Calculated properties

At the DFT-PBEsol level, FeCo₄ (C2/m, monoclinic) (uniaxial strain ∥ [100]: +1%) shows a length of lattice vector a of 8.223 Å, a cell length b of 2.465 Å, a lattice parameter c of 6.035 Å, a density of 9.125 g cm⁻³, a mean nearest-neighbor separation of 2.432 Å and a shortest Fe–X distance (X in the first shell) of 2.460 Å. At the DFT-r2SCAN level, Sn2ZrTiO6 (Pmm2) (-3% uniaxial strain along [010]) shows a length of lattice vector a of 3.959 Å, a cell length b of 7.612 Å, a lattice parameter c of 4.576 Å, a density of 5.689 g cm⁻³, a mean nearest-neighbor separation of 1.990 Å and a shortest O–X distance (X in the first shell) of 1.723 Å. According to DFT-r2SCAN, ordered Hf₀.₇₅Zr₀.₂₅O₂ (P4̄2m, tetragonal) has a length of lattice vector a of 5.067 Å, a lattice parameter c of 5.210 Å, a density of 9.369 g cm⁻³, a mean nearest-neighbor separation of 2.059 Å, a shortest Zr–X distance (X in the first shell) of 2.076 Å and a maximum distance from Zr to its first-shell neighbors of 2.076 Å. At the rev-vdW-DF2 level, SnSb2Te4 (R-3m) (+0.8% biaxial strain in the (0001) plane) shows a length of lattice vector a of 4.401 Å, a lattice parameter c of 41.12 Å, a density of 6.302 g cm⁻³, a mean nearest-neighbor separation of 3.092 Å, a shortest Te–X distance (X in the first shell) of 3.039 Å and a maximum distance from Te to its first-shell neighbors of 3.208 Å. In the lab, unstrained SnSb2Te4 (trigonal, R-3m) shows a = 4.296, c = 41.546 Å (XRD) and a density of 6.493 g/cm³ (calculated from lattice parameters). At the DFT-PBE level, Li₄AgCl₅ (R3̄m, rhombohedral) shows a length of lattice vector a of 3.691 Å, a lattice parameter c of 46.07 Å, a density of 2.869 g cm⁻³ and a mean nearest-neighbor separation of 2.607 Å. At the DFT-PBE level, NiAuMg₂ (P4/mmm, tetragonal) (biaxial ε∥ = +0.5%, (110) plane) shows a length of lattice vector a of 4.414 Å, a lattice parameter c of 3.332 Å, a density of 7.783 g cm⁻³, a mean nearest-neighbor separation of 2.765 Å, a shortest Mg–X distance (X in the first shell) of 2.765 Å and a maximum distance from Mg to its first-shell neighbors of 3.332 Å. At the PBE+D3(BJ) level, WMo3SeTe7 (Pm) (+0.5% uniaxial strain along [100]) shows a length of lattice vector a of 6.269 Å, a cell length b of 3.443 Å, a lattice parameter c of 13.28 Å, a density of 8.373 g cm⁻³, a mean nearest-neighbor separation of 2.708 Å and a shortest Se–X distance (X in the first shell) of 2.631 Å. At the DFT-PBE level, NiZnSe₂ (R3̄m, rhombohedral) (biaxial ε∥ = -2.4%, (0001) plane) shows a length of lattice vector a of 3.544 Å, a lattice parameter c of 18.73 Å, a density of 6.896 g cm⁻³, a mean nearest-neighbor separation of 2.522 Å, a shortest Zn–X distance (X in the first shell) of 2.688 Å and a maximum distance from Zn to its first-shell neighbors of 2.688 Å. According to DFT-PBE, Fe₇Co (P2/m, monoclinic) (biaxial ε∥ = -0.8%, (100) plane) has a length of lattice vector a of 2.477 Å, a cell length b of 3.980 Å, a lattice parameter c of 9.252 Å, a density of 8.219 g cm⁻³, a mean nearest-neighbor separation of 2.440 Å and a shortest Co–X distance (X in the first shell) of 2.438 Å. At the DFT-PBE level, AgCu₃Ni₂Sn₂ (Amm2, orthorhombic) (biaxial ε∥ = +3%, (010) plane) shows a length of lattice vector a of 4.522 Å, a cell length b of 5.524 Å, a lattice parameter c of 9.750 Å, a density of 8.908 g cm⁻³, a mean nearest-neighbor separation of 2.669 Å and a shortest Sn–X distance (X in the first shell) of 2.699 Å. According to DFT-PBE, ScInO₃ (R3c, rhombohedral) (biaxial ε∥ = -3%, (0001) plane) has a length of lattice vector a of 5.295 Å, a lattice parameter c of 15.06 Å, a density of 5.662 g cm⁻³, a mean nearest-neighbor separation of 2.059 Å, a shortest Sc–X distance (X in the first shell) of 2.043 Å and a maximum distance from Sc to its first-shell neighbors of 2.205 Å. At the DFT-PBEsol level, SbNbS₄ (I4̄, tetragonal) shows a length of lattice vector a of 5.524 Å, a lattice parameter c of 10.90 Å, a density of 3.425 g cm⁻³ and a mean nearest-neighbor separation of 2.331 Å. According to PBE+U, CsAgMnF6 (Imma) has a length of lattice vector a of 7.678 Å, a cell length b of 7.925 Å and a lattice parameter c of 10.51 Å. According to DFT-r2SCAN, B1 RbCl has a length of lattice vector a of 6.611 Å, a density of 2.780 g cm⁻³, a mean nearest-neighbor separation of 3.306 Å, a shortest Cl–X distance (X in the first shell) of 3.306 Å and a maximum distance from Cl to its first-shell neighbors of 3.306 Å. In experiments on it, a = 6.592 Å (X-ray powder diffraction) and the density is 2.76 g/cm³ (cubic, 298 K). According to DFT-PBE, ordered Cd₀.₅Zn₀.₅O (Pmc2₁, orthorhombic) (uniaxial strain ∥ [001]: +2%) has a length of lattice vector a of 3.410 Å, a cell length b of 6.002 Å, a lattice parameter c of 5.672 Å, a density of 6.003 g cm⁻³, a mean nearest-neighbor separation of 2.056 Å and a shortest O–X distance (X in the first shell) of 1.995 Å. According to DFT-PBEsol, BC₂N (Pmm2, orthorhombic) has a length of lattice vector a of 2.525 Å, a cell length b of 2.550 Å, a lattice parameter c of 3.627 Å, a density of 3.472 g cm⁻³ and a mean nearest-neighbor separation of 1.544 Å.